According to DFT-r2SCAN, titanium-site manganese in titanium cobalt nickel silicide (Ti2CoNiSi8) (space group Cmmm, No. 65) (1 of 4 replaced) has an electronic DOS in a window of about ±0.4 eV centered on the Fermi energy of 0.341 states/eV per atom and a spin polarization around the Fermi energy of -1.12 %.

At the DFT-PBEsol level, a neutral silicon vacancy defect (next to 1 C) in Si3CGe2 (space group P3m1, No. 156) (24 atoms/cell) shows an electronic DOS in a window of about ±0.4 eV centered on the Fermi energy of 0.240 states/eV per atom.

At the DFT-PBEsol level, Sc substituting for Ti in HfTiGe2Si2 (space group F222) (25% Sc) shows an electronic DOS in a window of about ±0.4 eV centered on the Fermi energy of 0.367 states/eV per atom.

At the LDA (VWN) level, TeSe (space group P4/mmm) shows an electronic DOS in a window of about ±0.4 eV centered on the Fermi energy of 0.591 states/eV per atom.

According to DFT-PBEsol, silicon-site indium (next to 2 Co, 2 Ni and 6 Si) in cobalt nickel silicide (CoNi4Si10) (space group Immm, No. 71) (10% In-doped) (remark: doubtful: the average over energy may be far from the value at the Fermi level itself, and can even change the other way) has an electronic DOS in a window of about ±0.4 eV centered on the Fermi energy of 0.235 states/eV per atom.

According to PBE+rVV10L, titanium molybdenum silicide (TiMoSi) (space group Ima2, No. 46) has an electronic DOS in a window of about ±0.4 eV centered on the Fermi energy of 0.766 states/eV per atom.

According to WC, lithium-site palladium in lithium vanadium oxide (LiVO2) (space group P4/mmm, No. 123) (1 of 8 replaced) has an electronic DOS in a window of about ±0.4 eV centered on the Fermi energy of 0.567 states/eV per atom, a total spin magnetic moment of the cell of 0.000 μ_B and a highest spin magnetic moment among all atomic sites of 1.424 μ_B.

At the optB88-vdW level, palladium-site gallium in Li2CdPd intermetallic (space group Fm-3m, No. 225) (1 of 8 replaced) shows an electronic DOS in a window of about ±0.4 eV centered on the Fermi energy of 0.307 states/eV per atom.

According to DFT-PBE, TiMo3C2N2 (space group P-3m1, No. 164) has an electronic DOS in a window of about ±0.4 eV centered on the Fermi energy of 0.371 states/eV per atom.

According to DFT-r2SCAN, a neutral Al vacancy in C15 ScAl2 (space group Fd-3m) (24-atom cell) (remark: doubtful) has an electronic DOS in a window of about ±0.4 eV centered on the Fermi energy of 0.645 states/eV per atom.

At the DFT-PBEsol level, a neutral tantalum vacancy defect (3-fold site) in tantalum niobium carbide (Ta2Nb2C3) (space group R3m, No. 160) (28 atoms/cell) shows an electronic DOS in a window of about ±0.4 eV centered on the Fermi energy of 0.463 states/eV per atom.

At the DFT-PBE level, a neutral lanthanum vacancy defect in LaB4C2 (space group Amm2, No. 38) (28 atoms/cell) shows an electronic DOS in a window of about ±0.4 eV centered on the Fermi energy of 0.065 states/eV per atom.

According to DFT-PBE, VMn3O8 (space group R-3m) has an electronic DOS in a window of about ±0.4 eV centered on the Fermi energy of 0.306 states/eV per atom, a spin polarization around the Fermi energy of 35.08 % and a highest spin magnetic moment among all atomic sites of 2.842 μ_B.

According to DFT-PBEsol, palladium-site zinc in ThPd4Al8 intermetallic (space group I4/mmm, No. 139) (25% Zn-doped) has an electronic DOS in a window of about ±0.4 eV centered on the Fermi energy of 0.315 states/eV per atom.

At the DFT-r2SCAN level, palladium-site lithium (site 3 of 3) in palladium nickel germanide (Pd4Ni2Ge3) (space group Amm2, No. 38) (12.5% Li-doped) shows an electronic DOS in a window of about ±0.4 eV centered on the Fermi energy of 0.237 states/eV per atom.

According to RPBE, magnesium cobalt silicide (MgCo6Si6) (space group P6/mmm, No. 191) has an electronic DOS in a window of about ±0.4 eV centered on the Fermi energy of 0.465 states/eV per atom.